Computed values

* β-Si3N4(0001) surface with 6.0 F atoms and 6.0 NH groups per nm², etch step (*N)2(*NH)SiF + HF(g) + H2O(g) → (*N)(*NH)SiF2 + *NH + H2O(g) (HF breaking the Si-N back bond (to *N), with H2O as the proton's relay), in-plane cell area of 1.50 nm²: HSE06-D3(BJ)//r²SCAN+rVV10 with a CCSD(T) cluster correction (remark: not checked against measurements) total adsorption energy of the two co-adsorbed reactants (negative for exothermic adsorption) -0.82 eV, E(separated products) − E(separated reactants) 0.18 eV, relative energy of the adsorbed product state (separated reactants = 0) -0.21 eV
* Cu(110) slab with a single Rh-for-Cu substitution at 2.5 Å depth: BEEF-vdW on rescaled rev-vdW-DF2 geometries (remark: the same calculation in rev-vdW-DF2 missed its lab check on pure metals) formation energy of substitutional Rh on the Cu site (referenced to the elemental solids) 0.06 eV, energy of segregation from the corresponding site 3.7 Å deep to this site (negative if favorable) 0.18 eV
* gaseous CH2=NH, name: methanimine: G0W0@ωB97X-D3(BJ)//ωB97X-D3(BJ) (remark: not checked against measurements) negative of the energy of occupied level 5 relative to vacuum, counted from the highest, degenerate levels grouped 21.0 eV, negative of the energy of occupied level 6 relative to vacuum, counted from the highest, degenerate levels grouped 28.8 eV
* vitreous GeSe2, reaction Ge-Se + H2S → Ge-SH + H-Se of one molecule with one Ge-Se bond, minimum from a search over such bonds: PBE0-D3(BJ) on r²SCAN+rVV10 geometries (remark: the same calculation in r2SCAN+rVV10 missed its lab check on reaction energies; a learned potential made the glass) overall reaction energy from the free gas molecule and guest-free glass to the product (negative if downhill) -0.27 eV
* cubic W (No. 223), Mn on a lattice site, most stable of the symmetry-inequivalent sites: r2SCAN meta-GGA Bader charge on Mn 0.10 e, local magnetic moment on Mn 2.62 μB, Ω_rel -4.0 Å³, d_min(Mn-W) 2.80 Å
* α-cristobalite SiO2(101) with 2.4 OSiMe3 and 2.4 OH per nm², N atom (in a molecule with no bond to the surface; bonded to C and Mo; one of 2 alike) of intact adsorbed Mo(NtBu)2(NMe2)2, coverage 0.61 per nm²: HSE06 ΔSCF on r²SCAN+rVV10 geometries (remark: not checked against measurements; one of several forms of this termination) core-level N 1s binding-energy shift (relative to N bonded to C and Mo in gaseous Mo(NtBu)2(NMe2)2) -0.79 eV
* vitreous La2Si2O7, reaction Si-O + NH3 → Si-NH2 + H-O of one molecule with one Si-O bond, at a 1.61 Å Si–O bond taken as representative, attacked Si coordinated to 4 O, leaving O to 1 Si and 2 La at angles of 95° and 139° to the bond, IS with the molecule adjacent: r²SCAN+rVV10 (remark: a learned potential made the glass; other bonds change too) separation between the Si under attack and the departing O 1.61 Å, r(Si_attacked–N_molecule) 3.04 Å, d(N_molecule–H_transferred) 1.02 Å, distance between the leaving-group oxygen and the transferring hydrogen 2.83 Å
* bare monoclinic ZrO2(-111) substrate, ordered monolayer of the phosphonic acid C11H25O4P (R-PO(OH)2 → RPO3H* + H*, R = 11-hydroxyundecyl, H* on a surface anion), 2.25 × 10¹⁴ molecules/cm², 1 per cell: rev-vdW-DF2 (remark: this kind of calculation missed its lab check; protons moved, so the layer isn't quite the equation's product) coating thickness t (highest atom of the surface before coating to highest atom of the monolayer, H ignored) 8.2 Å
* GaN, Be on the Ga site complexed with Mn on the Ga site, charge +1, Cs symmetry, local vibrational mode: the 2nd highest of 3 found about its light atoms, in a phonon gap: HSE06 at r²SCAN's lattice (remark: its lab check passed, but had no case like this) harmonic frequency ω 464 cm^-1
* gas-phase ion-pair formation e⁻ + HfCl2(NMe2)2 → HfCl2(NMe2)⁻ + NMe2⁺ (rearranged) + e⁻: r²SCAN-D4//ωB97X-D3(BJ) (remark: not checked against measurements) thermochemical reaction threshold ΔE(0 K) 9.28 eV
* reaction of SiHCl3 with CH3C(O)OH to form SiHCl2OC(CH3)(O) and HCl in the gas phase: PW6B95-D3(BJ) on a saddle from the learned potential OrbMol-v2 (remark: not checked against measurements; DFT didn't confirm this saddle) saddle-point electronic energy on the singlet PES relative to the reactant asymptote 41.4 kJ/mol
* Mn monomer at a close-packed step on Pt(100): transition-state theory on PBEsol with r²SCAN+rVV10's prefactor (remark: the same calculation in r2SCAN+rVV10 missed its lab check on barriers; the prefactor is assumed, and may be tenfold off) single-path rate of adatom descent at the step via atomic exchange at 25 °C 0.0011 s⁻¹, single-path rate of adatom descent at the step via atomic exchange at 100 °C 1.5 s⁻¹, single-path rate of adatom descent at the step via atomic exchange at 250 °C 5400 s⁻¹, single-path rate of adatom descent at the step via atomic exchange at 400 °C 510000 s⁻¹
* transition state 1 in the aqueous-phase In–O scission of the In2O3 model cluster In(OH)F(H2O)-OIn(OH)2(H2O) by HCl, 3 further explicit waters, etchant at 1 mol/L, its parts already together, a path on which the metal first binds the new group; at this point: In-Cl forms: B3LYP-D4/C-PCM imaginary frequency (absolute value) 66 cm^-1, attack angle relative to the bond to the leaving group 71 degrees
* cubic NbC (No. 225), O at an interstitial site, O_C plus the kicked-out C atom, p_H2O = p_H2 = 1 bar, competing compounds not considered: RPBE on rescaled r²SCAN geometries (remark: not checked against measurements; the defect's cell may have distorted, which slightly raises its energy) log10 of the equilibrium concentration of dissolved O in atoms per host atom at 100 °C -54.7, log10 of the equilibrium concentration of dissolved O in atoms per host atom at 400 °C -30.6, log10 of the equilibrium concentration of dissolved O in atoms per host atom at 800 °C -19.2
* a-InZnO (In:Zn = 1:2), O atom (neighbours Zn at 2.02 Å (which has 4 O), Zn at 2.02 Å (4 O), Zn at 2.05 Å (4 O), In at 2.15 Å (5 O); 1.66 Å from the defect) at an O vacancy (charge +2; the missing O was bonded to 1 In and 3 Zn; nearest metals Zn at 1.8 Å, In at 2.5 Å, Zn at 2.5 Å, Zn at 2.6 Å and In at 3.3 Å): LAK with a full core hole on r²SCAN geometries (remark: such values missed their lab check; a learned potential made the glass; includes a lasting rearrangement of the glass) change in oxygen K-edge X-ray absorption onset energy from that of the same atom without the defect -0.32 eV, O K-edge XAS centroid shift vs. the same atom in the defect-free structure -0.21 eV
* C-type Y2O3, Al on the Y site complexed with an O monovacancy, charge -1, spin 1/2, on the Y site with 6 O at a mean 2.28 Å, about C1 symmetry, nucleus: O with 4 Y at 2.25 to 2.31 Å, 4.16 Å from the atom with the most spin: HSE06 hybrid DFT ¹⁷O HFC principal value Aii (lowest in magnitude) -5.56 MHz, intermediate-magnitude principal value of the ¹⁷O hyperfine tensor -5.61 MHz, ¹⁷O principal hyperfine coupling constant (largest in magnitude) -10.1 MHz, core-polarization contribution to the ¹⁷O isotropic hyperfine coupling constant 1.03 MHz
* θ-Al2O3 (C2/m), F on O's site next to Hf on Al's site, charge -1, spin 1/2, on the O site with 3 Al at a mean 1.83 Å and the Al site with 6 O at a mean 1.93 Å, about C1 symmetry, nucleus: O with 3 Al at 1.74 to 1.87 Å, 3.46 Å from the atom with the most spin: r²SCAN on HSE06 geometries (remark: in a test radical the isotropic part was over 25% off the all-electron value) ¹⁷O isotropic hyperfine coupling constant -25.0 MHz, ¹⁷O dipolar hyperfine coupling T (A∥ = a_iso + 2T) -2.51 MHz
* uncovered (0001) face of ruthenium, band of the skeletal bend at C bonded to O, two Ru and W (mixed with the skeletal bend at Ru bonded to C, O and 9 Ru; the 3rd highest in wavenumber of 3 such; one mode per cell) at the reacting site before the step W(CO)5* → W(CO)4* + CO* (earlier: W(CO)6 dissociates at its bond to CO), simulation cell of 1.0 nm²: r²SCAN+rVV10 (remark: such values missed their lab check in r2SCAN+rVV10) harmonic frequency ω 354 cm^-1
* Mo(110) surface with θ_O = 0.5 ML in threefold hollow sites and (2×1) order, one impact of a neutral 50 eV Ar atom, normal incidence (polar angle 0°), impact parameter 0.1 Å to the highest atom (O), 0.10 Å to O 1.1 Å above the top and 1.65 Å to Mo at the top, slab temperature 0 K, at the force maximum on the projectile: r²SCAN molecular dynamics (remark: one trajectory, not a mean) force acting on the projectile 47.3 eV/Å, projectile–O nearest-neighbor distance 1.21 Å, projectile depth below the topmost host atom (negative if above) -1.99 Å, kinetic energy of the projectile 23.09 eV
* In-Ga-Zn oxide (amorphous, 4:1:1 metal atomic ratio), In atom (bonded to 7 O at 2.09 to 2.50 Å), quenched, defect-free, sample ID 6: HSE06 on r²SCAN geometries (remark: such values missed their lab check, which had only other elements; a learned potential made the glass) indium-115 quadrupolar coupling C_Q -246 MHz
* reaction Co(acac)3* → Co(CH3C(O)CC(CH3)O)(acac)2* + H* on Co/Si-terminated CoSi2(110), acac: acetylacetonate: harmonic transition-state theory on optB88-vdW//rev-vdW-DF2 (remark: the same calculation in rev-vdW-DF2 missed its lab check on barriers) 200 °C forward rate constant, log10(k/s⁻¹) 5.8, 300 °C forward rate constant, log10(k/s⁻¹) 7.1, 400 °C forward rate constant, log10(k/s⁻¹) 8.0, log10 kb (s⁻¹ per site, unit coverages) at 300 °C -3.7, log10 of the reactive sticking probability at 300 °C 0.0
* ZnO(0001) (wurtzite, hydroxylated, 5.6 bridging OH/nm²), surface O atom (bonded to H and 2 Zn; donating an H bond to O; 0.2 Å above the adsorbate-free surface's top heavy atom) beside the adsorbed product of the step O-ZnEt* + H2O2 → O-Zn(OEt)* + H2O (earlier: ZnEt2 binds at O-H and loses Et as C2H6), adsorbate coverage of 0.92 per nm²: r²SCAN ΔSCF on r²SCAN+rVV10 geometries (remark: its lab check passed, but had no case like this; the slab has an unscreened polarization field; the slab's own field lowers the top's lines by roughly 0.2 eV against the substrate's; the product may have lower forms) O 1s binding energy (referenced to the vacuum level of the adsorbate-free surface, calibrated to one measured line) 533.32 eV, ΔBE(O 1s) vs. the substrate peak 0.04 eV, initial-state contribution to the substrate-referenced oxygen 1s binding-energy shift -0.69 eV
* polar Pca2₁ phase of HfO2 with 6.25 cat.% Ca and 12.5 cat.% Ta, unstressed, one Hf26Ta4Ca2O64 SQS, +P to −P along the lowest unconstrained path located, 32 f.u. switched: DFT-LDA (remark: not checked against measurements) switching barrier Eb 45.9 meV per formula unit
* t-phase ZrO2 (P42/nmc) doped with 3.12% Al (cation-site basis) and 1.56% H (anion-site basis), no applied stress, one SQS realization with cell contents Zr31AlO63H: r²SCAN+rVV10 Born effective charge Z* of Al (average) 3.24 e, Born effective charge Z* of Zr (average) 5.42 e, Born effective charge Z* of O (average) -2.70 e, Born effective charge Z* of H (average) -0.98 e
* Si(111) with one H on each top Si atom, etch step (*Si)SiI3 + I(g) → *Si• + SiI4(g) (I• breaking the last Si-Si back bond; once the site has reacted with 2 HI), cell area 1.15 nm²: r²SCAN+rVV10 (remark: not checked against measurements; other bonds change too; the path was followed in a higher electronic state; without the halogen atom's spin-orbit coupling) reaction energy with products still adsorbed, relative to the separated reactants -2.02 eV
* B diffusion along the Rh(111)/Si-terminated 3C-SiC(111) coincidence interface, commensurate 4:3 interface supercell, rotated 30°, SiC strained 0.7%/0.7%: r2SCAN meta-GGA (remark: this method missed its lab check; an idealized interface) energy of B in the substitutional position above its ground-state configuration there 1.08 eV, energy difference between interstitial B and the most stable state of B there 0.00 eV
* InP, Be on the In site complexed with N on the P site, charge +2, Cs symmetry, local vibrational mode: the 6th highest of 9 found about its light atoms, in a phonon gap: r2SCAN meta-GGA mode KE fraction on one P at 2.16 Å from defect Be (higher of 2 values) 0.15, mode KE fraction on one P at 2.16 Å from defect Be (lower of 2 values) 0.15, mode kinetic energy fraction on the defect Be 0.12, squared amplitude of the normalised mass-weighted eigenvector on a nearby P atom (highest value among 3 such atoms) 0.09, squared amplitude of the normalised mass-weighted eigenvector on a nearby P atom (2nd largest value among 3 such atoms) 0.08, fractional contribution of a nearby phosphorus atom to the kinetic energy of the mode (3rd highest of 3 such contributions) 0.07
* a-InGaO (In:Ga = 1:5), Ga atom (bonded to 5 O; to 4 O without the defect; 2.58 Å from the defect) at interstitial H (charge -1; as a hydroxyl; nearest metals Ga at 2.5 Å, Ga at 2.5 Å, Ga at 2.6 Å, Ga at 2.6 Å and Ga at 2.9 Å): HSE06 on r²SCAN geometries (remark: such values missed their lab check; a learned potential made the glass; metals trap two of the electrons, and in HSE06 such forms are almost never as stable as charge +1; includes a lasting rearrangement of the glass) C_Q(⁷¹Ga) -17.0 MHz
* gas-phase ion-pair formation e⁻ + BMe2(Me-amd) → BMe(Me-amd)⁺ + CH3⁻ + e⁻, Me-amd: N,N'-dimethylacetamidinato: ωB97M-V//ωB97X-D3(BJ) (remark: not checked against measurements) thermochemical reaction threshold ΔE(0 K) 8.39 eV
* gaseous TaF5(C2H4), name: (ethylene)pentafluorotantalum: G0W0@ωB97X-D3(BJ)//ωB97X-D3(BJ) (remark: not checked against measurements) negative of the energy of occupied level 7 relative to vacuum, counted from the highest, degenerate levels grouped 16.3 eV, negative of the energy of occupied level 8 relative to vacuum, counted from the highest, degenerate levels grouped 17.0 eV, negative of the energy of occupied level 9 relative to vacuum, counted from the highest, degenerate levels grouped 17.1 eV, negative of the energy of occupied level 10 relative to vacuum, counted from the highest, degenerate levels grouped 17.5 eV, negative of the energy of occupied level 11 relative to vacuum, counted from the highest, degenerate levels grouped 17.8 eV, negative of the energy of occupied level 12 relative to vacuum, counted from the highest, degenerate levels grouped 21.0 eV
* AlN, Cr on the Al site, charge +2, spin 1/2, about Cs symmetry, nucleus: N with 1 Cr at 1.81 Å and 3 Al at 1.97 to 1.98 Å, 1.81 Å from the atom with the most spin: r²SCAN on HSE06 geometries (remark: in a test radical the isotropic part was over 25% off the all-electron value) a_iso(¹⁴N) -2.99 MHz, dipolar hyperfine coupling T of ¹⁴N (A∥ = A_iso + 2T) 2.68 MHz
* tantalum replacing one titanium atom 1.0 Å below the silicon-terminated (021) face of C49-TiSi2, setting with a < c < b: r²SCAN+rVV10 on rescaled rev-vdW-DF2 geometries (remark: the same calculation in rev-vdW-DF2 missed its lab check on pure metals; the real surface would probably be partly covered by its own adatoms) formation energy of substitutional Ta on the Ti site (referenced to the elemental solids) 0.49 eV, energy of segregation from the corresponding site 4.5 Å deep to this site (negative if favorable) -0.09 eV